| Compound | Space group | Functional | Remark | Result | experimental value |
|---|---|---|---|---|---|
| monoclinic Sr2CuIn3 | Cm | the RPA on formation and cohesion (on r²SCAN's orbitals) | from fcc In | formation energy by the RPA -0.381 eV per atom | - |
| rhombohedral NaN3 | - | the RPA on formation and cohesion (on r²SCAN's orbitals) | - | formation energy by the RPA 0.02 eV per atom; cohesive energy by the RPA 3.81 eV per atom | formation enthalpy 22 kJ/mol (298 K) |
| tetragonal Ag2MgSnS4 | P-42m | the RPA on formation and cohesion (on r²SCAN's orbitals) | from white Sn | formation energy by the RPA -0.67 eV per atom | - |
| orthorhombic Ca2PdSi | Amm2 | the RPA on formation and cohesion (on r²SCAN's orbitals) | - | formation energy by the RPA -0.563 eV per atom; cohesive energy by the RPA 3.35 eV per atom | - |
| tetragonal HfVH4 | P4/mmm | the RPA on formation and cohesion (on r²SCAN's orbitals) | - | formation energy by the RPA -0.27 eV per atom | - |
| rhombohedral Rb2Ba(CO3)2 | R-3m | the RPA on formation and cohesion (on r²SCAN's orbitals) | - | formation energy by the RPA -2.13 eV per atom | - |
| Ti2ZnN MAX phase | - | the RPA on formation and cohesion (on r²SCAN's orbitals) | from hcp Ti | formation energy by the RPA -1.03 eV per atom | - |
| rhombohedral MgSiF6 | R-3 | the RPA on formation and cohesion (on r²SCAN's orbitals) | - | formation energy by the RPA -3.57 eV per atom; cohesive energy by the RPA 4.84 eV per atom | - |